Calculated properties

Compound & Space group & System & Functional & Remark & Result \\
\hline
Nb4N3 (niobium nitride) & I4/mmm & Sn-on-Nb substitution, the lowest of the inequivalent sites, rich limits set by the pure elements or spontaneous vacancies, ignoring other compounds & optB86b-vdW on r²SCAN geometries & not checked against measurements & Sn impurity formation energy in the Nb-rich limit, referenced to bulk Sn 4.28 eV; Sn impurity formation energy in the N-rich limit, referenced to bulk Sn 2.27 eV \\
Si-Si oxidation in SiHF2-SiH3 (Si cluster model) by aqueous H2O2 + HF & - & 3 further explicit waters, etchant at 1 mol/L, its parts already together, multistep oxidation & PBE0-D3(BJ)/SMD//B3LYP-D4 & this method missed its lab check; the change with temperature is unreliable & decadic logarithm of the Eyring–Polanyi rate per bond in s⁻¹ at 80 °C with the pre-formed etchant complex at 1 mol dm⁻³ 4.3 \\
an antiparallel bilayer of MgCl2 on ZrS2 in AbC AcB stacking & - & sites lettered from the bottom, anions in capitals, strained to a common lattice & DFT (LDA) & not checked against measurements & vertical separation between the closest atomic planes of neighboring layers 2.912 Å; potential step (top vacuum minus bottom vacuum) 122.2 mV; frequency of the shearing vibration between rigid layers 21.3 cm^-1; ω_LBM (rigid layers) 43.4 cm^-1 \\
heavily sulfur-doped AlSb (F-43m, 1.1×10²¹ dopant atoms/cm³ on 6.25% of the antimony sites) & - & periodic array of neutral dopants, at the undoped r2SCAN+rVV10 lattice, no spin-orbit coupling & TASK on r²SCAN geometries & the same calculation in HSE06 missed its lab check; the band is ill-defined, so it's taken as rigid; dopant states pin the Fermi level, so the carrier count is an estimate & Fermi energy EF above the valence-band maximum (VBM) 2.237 eV \\
MgZnO2 (magnesium zinc oxide) & Pmc21 & Na-on-Zn substitution, an ordered alloy & DFT-HSE06 & not checked against measurements & emission linewidth at room temperature for electron capture by the 0 charge state 0.60 eV \\
gaseous IrCp(C2H4)2 & - & name: (cyclopentadienyl)bis(ethylene)iridium & G0W0@ωB97X-D3(BJ)//ωB97X-D3(BJ) & not checked against measurements & vertical ionization energy from occupied level 7 (counted from the HOMO, degenerate levels as one) 10.6 eV; vertical ionization energy from occupied level 8 (counted from the HOMO, degenerate levels as one) 10.7 eV; vertical ionization energy from occupied level 9 (counted from the HOMO, degenerate levels as one) 11.9 eV; vertical ionization energy from occupied level 10 (counted from the HOMO, degenerate levels as one) 12.7 eV; vertical ionization energy from occupied level 11 (counted from the HOMO, degenerate levels as one) 13.4 eV; vertical ionization energy from occupied level 12 (counted from the HOMO, degenerate levels as one) 13.9 eV \\
stibnite Sb2S3 & - & P-on-S substitution, on the 4c site with 3 Sb neighbours at a mean 2.72 Å & r²SCAN+rVV10 & - & Bader charge of the P atom in charge state +5 0.84 e; Bader charge of the P atom in charge state -1 -0.80 e \\
amorphous Si3N4 with 4.3 NH2 and 4.3 NH per nm² & - & etch step (*N)3Si(NH2) + HF(g) + HF(g) → (*N)3SiF + HF(g) + NH3(g) (HF replacing NH2, with a second HF as the proton's relay), at the Si that starts bonded to N at 1.72, N at 1.75, N at 1.77 and N at 1.77 Å, whose 1.72 Å bond breaks, 1.16 nm² cell & transition-state theory on RPBE//r²SCAN+rVV10 & r2SCAN+rVV10 missed its lab check on barriers; a higher saddle may lie on the way; a proton is already shared or passed in the adsorbed state; its edge-sharing tetrahedra may be unusually reactive; one patch of a glass that a learned potential made; one site of one small amorphous model; the saddle covers only a later part of the step; the surface is metastable, as it has a lower form & log₁₀ of the surface reaction rate constant k (s⁻¹) from the adsorbed state at 25 °C -7.6; log₁₀ of the surface reaction rate constant k (s⁻¹) from the adsorbed state at 250 °C 1.5; log₁₀ of the surface reaction rate constant k (s⁻¹) from the adsorbed state at 600 °C 6.4 \\
centrosymmetric orthorhombic (Pbcn) Hf0.5Zr0.5O2 with Ba dopants on 3.12% and W dopants on 3.12% of the metal sites & - & stress-free, one quasi-random Hf15Zr15BaWO64 cell & DFT-r2SCAN & not checked against measurements & E − E_Pca2_1 9.9 meV per formula unit \\
fluorinated wurtzite ZnO(10-10) with 11.9 F per nm² & - & F atom (bonded to 2 Zn of the surface) of reacted ClF3 (split into ClF2 (on O and Zn) and F (on Zn)), coverage 0.75 per nm² & PBEsol ΔSCF on r²SCAN+rVV10 geometries & its lab check passed, but had no case like this; the surface is metastable, as it has a lower form; other products may be lower & F 1s core-level binding energy (CLBE, from the surface's pre-adsorption vacuum level, aligned to one measured peak) 691.17 eV \\
InP (indium phosphide) & - & complex formed by a Mg-on-In substitution and a P-site vacancy, charge +1, spin 1/2, about C3v symmetry, nucleus: In with 4 P at 2.55 to 2.59 Å, 4.02 Å from the atom with the most spin, mean of 6 alike & PBEsol on HSE06 geometries & this charge is never the stable one; the isotropic part lacks core polarization & ¹¹⁵In isotropic hyperfine constant 46.4 MHz; ¹¹⁵In anisotropic HF coupling A_aniso (A∥ = A_iso + 2A_aniso) 2.42 MHz \\
Si & - & complex formed by a substitutional Ga atom and a substitutional Te atom, charge 0, spin 1/2, about C3v symmetry, nucleus: Si with 4 Si at 2.35 to 2.36 Å, 5.77 Å from the atom with the most spin, mean of 6 alike & r²SCAN on HSE06 geometries & the cell is far too small for this state; sensitive to the k-mesh & site spin magnetisation (Voronoi-cell integration) 0.007 electrons \\